Compound & System & Method & Remark & IR band strength gained per cell, quoted for a single line with the same peak height [km/mol] \\
\hline
amorphous SiO2 with a surface OH density of 4.1 nm⁻² & gain peak (mostly the bend of OH bonded to Si) in the infrared difference spectrum (after less before, reacting groups only, field normal to the surface, 20 cm-1 line width) of the step O-H* + Si(nPr)(OMe)3 → O-Si(OMe)3* + C3H8, A_cell = 1.5 nm² & r2SCAN+rVV10 & not checked against measurements; one small patch, and a learned potential made the glass; the product may have lower forms & 42 \\